Simulation summary

At the optB88-vdW level, a neutral Au antisite on the Pd site (AuPd) in Pd2Au3In3 [P31m] (periodic cell with 24 atoms) shows a N(E) within ~0.4 eV of E_F of 0.264 states/eV per atom.
According to DFT (PBEsol), Ca3Mg4Sc [P4/mmm] has a N(E) within ~0.4 eV of E_F of 0.922 states/eV per atom.
At the r2SCAN+D3(BJ) level, neutral interstitial H (H_i) in RhPt2 [I4/mmm] (periodic cell with 27 atoms) shows a N(E) within ~0.4 eV of E_F of 1.465 states/eV per atom.
At the DFT-LDA level, substitutional Mg on the In site (MgIn) in Zr6CoIn2 [P-62m] (x_Mg = 16.7%) shows a N(E) within ~0.4 eV of E_F of 1.171 states/eV per atom.
According to DFT (PBEsol), Pb substituting for Ti (8-fold site) in Ti5Si3 [P63/mcm] (1 in 30) has a N(E) within ~0.4 eV of E_F of 0.739 states/eV per atom.
At the r2SCAN meta-GGA level, a neutral Nb monovacancy (VNb) in Zr4Nb2C3N3 [C2/m] (periodic cell with 36 atoms) shows a N(E) within ~0.4 eV of E_F of 0.203 states/eV per atom.
At the HISS level, Y3SeS2 [P-3m1] shows a N(E) within ~0.4 eV of E_F of 0.416 states/eV per atom.
According to TM, substitutional Au on the Co site (AuCo) in ScCoAl5 [P4/mmm] (1/4 substitution) has a N(E) within ~0.4 eV of E_F of 0.321 states/eV per atom.
At the vdW-DF-cx level, neutral interstitial H (H_i) in YIr3 [C2/m] (periodic cell with 36 atoms) shows a N(E) within ~0.4 eV of E_F of 0.866 states/eV per atom.
According to DFT (PBEsol), substitutional Y on the Sc site (YSc) in ScRh3B4 [P6_3/m] (1/4 substitution) has a N(E) within ~0.4 eV of E_F of 0.183 states/eV per atom.
According to DFT (PBEsol), a neutral O monovacancy (VO) in Zr4O [Pm-3m] (periodic cell with 40 atoms) has a N(E) within ~0.4 eV of E_F of 0.891 states/eV per atom.
According to mBEEF, substitutional Ir on the Ru site (IrRu) in Nb6RuIn [Pm-3] (1/4 substitution) has a N(E) within ~0.4 eV of E_F of 0.780 states/eV per atom.
According to r2SCAN meta-GGA, substitutional Co on the Pd site (CoPd) in ScPdAg [I4mm] (1/9 substitution) has a N(E) within ~0.4 eV of E_F of 0.511 states/eV per atom, a spin polarisation near the Fermi level of -1.31 %, a net μ_spin per cell of 1.632 μB and a largest local spin magnetic moment μ_spin of 1.875 μB.
According to HSE06 hybrid DFT, a neutral C monovacancy (VC) in Mo5Ge3C [P6_3/mcm] (periodic cell with 36 atoms) has a N(E) within ~0.4 eV of E_F of 0.603 states/eV per atom.
At the MS-PBEl level, substitutional Mn on the Ti site (MnTi) in L12 TiPd3 [Pm-3m] (1/8 substitution) shows a N(E) within ~0.4 eV of E_F of 0.354 states/eV per atom, a spin polarisation near the Fermi level of 2.09 %, a net μ_spin per cell of 4.62 μB and a largest local spin magnetic moment μ_spin of 4.223 μB.
At the DFT (PBEsol) level, Mn3Fe9CoNi2 [Cm] (remark: doubtful) shows a N(E) within ~0.4 eV of E_F of 1.454 states/eV per atom, a spin polarisation near the Fermi level of 1.09 %, a largest local spin magnetic moment μ_spin of 1.345 μB and an excess enthalpy over a mechanical mixture of R3m MnFe3Ni and R3m MnFe3Co of 0.287 meV/atom.